formula & symmetry & theory & result \\
\hline
La$_2$Rh$_7$ & P6$_3$/mmc, No. 194 & r2SCAN & La 5d projected DOS at the Fermi level (states/eV per La atom) 0.31; La 4f projected DOS at the Fermi level (states/eV per La atom) 0.054; Rh 4d projected DOS at the Fermi level (states/eV per Rh atom) 1.01 \\
Cs$_2$SiIBr$_5$ & I4mm, No. 107 & r2SCAN+rVV10 & splitting of the top two valence bands 0.00 eV \\
CaMgPt$_2$Al$_2$ & P$\bar{3}$m1, No. 164 & r2SCAN & Im ε$_{inter}$ at ħω = 3 eV 9.1; Im ε$_{inter}$ at ħω = 5 eV 5.1 \\
palladium sulfite & C2/m, No. 12 & r2SCAN+rVV10 & ⟨q$_{Bader}$⟩(Pd) 0.96 e; ⟨q$_{Bader}$⟩(S) 2.62 e; ⟨q$_{Bader}$⟩(O) -1.19 e \\
Tl3AgMg2F9 & C2/m & r2SCAN & energy above hull (E$_{hull}$) 50 meV/atom; atomization energy per atom 3.93 eV/atom; calculated density 7.17 g/cm³; formation energy per atom including spin-orbit coupling -2.525 eV/atom \\
LaMg2PtGa & I4mm & r2SCAN & ⟨q$_{Bader}$⟩(La) 1.55 e; ⟨q$_{Bader}$⟩(Mg) 1.44 e; ⟨q$_{Bader}$⟩(Pt) -2.66 e; ⟨q$_{Bader}$⟩(Ga) -1.77 e \\
kyawthuite (bismuth antimonate) & C2/c, No. 15 & r2SCAN shifted to the HSE06 gap & direct absorption onset at α = 1 μm⁻¹ 3.73 eV; computed absorption onset relative to the band gap 0.05 eV; direct absorption onset at α = 10 μm⁻¹ 4.33 eV; absorption coefficient at 589 nm from direct transitions 0.00 per μm; ideal solar conversion efficiency of a 0.5 micron thick PV cell without phonon-assisted absorption 0.4 % \\
Ca$_6$Bi$_3$As & P2$_1$/c, No. 14 & r2SCAN+rVV10 & CBM effective mass 0.17 m_e \\
Ba$_6$AgSi$_2$ & Immm, No. 71 & r2SCAN & computed VBM–CBM gap 0.0 eV \\
YNiGaAl$_3$ & Cmcm, No. 63 & r2SCAN & Y 4d electron count per atom (filled states) 2.3; occupied Y 4d band center relative to the Fermi level -2.58 eV; Ni 3d electron count per atom (filled states) 8.9; occupied Ni 3d band center relative to the Fermi level -2.69 eV; Ga 4s electron count per atom (filled states) 1.1; occupied Ga 4s band center relative to the Fermi level -6.25 eV \\
C$_6$H$_{15}$ClN$_2$S & P$\bar{1}$, No. 2 & r2SCAN+SOC & SOC-corrected r2SCAN band gap 3.54 eV \\
CaNiGe & C2/m, No. 12 & r2SCAN & d$_{NN}$(Ni–Ge) 2.27 Å; d$_{NN}$(Ca–Ni) 2.78 Å \\
Ba2Mg16Zn & R3m & r2SCAN & density of states at the Fermi level 0.49 per eV per atom \\
Li$_4$V$_2$(HPO$_4$)$_3$(PO$_4$) & P1, No. 1 & HSE06 & highest V on-site moment magnitude within atom-centered spheres 2.24 μB \\
PdPt$_{14}$As & Amm2, No. 38 & r2SCAN & E$_{form}$ 0.0 eV/atom \\
Sc$_3$NiIn$_5$ & P$\bar{6}$2m, No. 189 & r2SCAN & Sc 3d electron count per atom (filled states) 1.8; occupied Sc 3d band center relative to the Fermi level -1.65 eV; Ni 3d electron count per atom (filled states) 8.9; occupied Ni 3d band center relative to the Fermi level -2.02 eV; In 5s electron count per atom (filled states) 1.1; occupied In 5s band center relative to the Fermi level -6.34 eV \\
Mg$_2$ZnAl & Cm, No. 8 & r2SCAN & Zn 3d projected DOS at the Fermi level (states/eV per Zn atom) 0.009; Al 3p projected DOS at the Fermi level (states/eV per Al atom) 0.42 \\
Mn2RuN & R3m & r2SCAN & Mn 3d electron count per atom (filled states) 5.4; occupied Mn 3d band center relative to the Fermi level -2.99 eV; Ru 4d electron count per atom (filled states) 7.3; occupied Ru 4d band center relative to the Fermi level -2.52 eV; N 2p electron count per atom (filled states) 4.3; occupied N 2p band center relative to the Fermi level -5.60 eV \\
Y$_5$Ru$_3$ & C2/m, No. 12 & r2SCAN & Y 4d projected DOS at the Fermi level (states/eV per Y atom) 0.44; Ru 4d projected DOS at the Fermi level (states/eV per Ru atom) 0.46 \\
Ba$_2$LaRhO$_6$ & Fm$\bar{3}$m, No. 225 & r2SCAN & modulus of rigidity 48.3 GPa; Young's modulus 129 GPa; Poisson ratio (ν) 0.34; calculated density 6.50 g/cm³; B 133 GPa; universal anisotropy index A^U 1.8 \\
ZnInGaTeS$_3$ & P1, No. 1 & r2SCAN+rVV10 & elastic stiffness constant C$_{24}$ -7.7 GPa; elastic stiffness constant C$_{25}$ 0.4 GPa; elastic stiffness constant C$_{26}$ 2.4 GPa; elastic stiffness constant C$_{34}$ -6.4 GPa; elastic stiffness constant C$_{35}$ -5.9 GPa; elastic stiffness constant C$_{36}$ -1.3 GPa \\
Ba$_2$VO(PO$_4$)$_2$ & C2/c, No. 15 & r2SCAN+U & modulus of rigidity 31.3 GPa; Young's modulus 79.4 GPa; Poisson ratio (ν) 0.27; calculated density 4.12 g/cm³; B 56.0 GPa; universal anisotropy index A^U 0.61 \\
Y2Ni4ZnAs3 & P-4m2 & r2SCAN & d$_{NN}$(Ni–As) 2.29 Å; d$_{NN}$(Ni–Zn) 2.37 Å; d$_{NN}$(Y–As) 3.03 Å \\
Sn$_2$VF$_6$ & C2/c, No. 15 & r2SCAN+U & computed VBM–CBM gap 1.8 eV \\
CoV2O6·2H2O & Pnma & r2SCAN+U & energy above hull (E$_{hull}$) 0.0 meV/atom; calculated density 2.76 g/cm³ \\
Ba$_3$Rh$_2$ZrO$_9$ & P6$_3$/mmc, No. 194 & r2SCAN & magnetic moment at the Rh site 0.55 μB \\
CoGa2O4 & Imma & r2SCAN+U & bulk modulus divided by modulus of rigidity 2.35; longitudinal sound velocity 7.28 km/s; transverse wave speed c$_T$ 3.79 km/s; mean sound velocity v$_m$ 4.24 km/s; Debye temp. 581 K; minimum lattice thermal conductivity 1.8 W m-1 K-1 \\
Ti$_4$GaCN$_2$ & P6$_3$/mmc, No. 194 & r2SCAN & density of states at the Fermi level 0.50 per eV per atom \\
Na$_2$S$_4$O$_6$·2H$_2$O & C2, No. 5 & r2SCAN shifted to the HSE06 gap & refractive index at 589 nm at 51° to the c axis 1.64; refractive index along the b axis at 589 nm 1.66; refractive index at 589 nm in a direction 35° from the a axis 1.81 \\
Ca$_2$CuAlO$_5$ & Ima2, No. 46 & r2SCAN & V/N 12 Å³ per atom \\
CaAu$_2$Ge & Cmcm, No. 63 & r2SCAN & V/N 20 Å³ per atom \\
PtAuZn6 & R-3m & r2SCAN & ⟨q$_{Bader}$⟩(Pt) -1.18 e; ⟨q$_{Bader}$⟩(Au) -0.99 e; ⟨q$_{Bader}$⟩(Zn) 0.36 e \\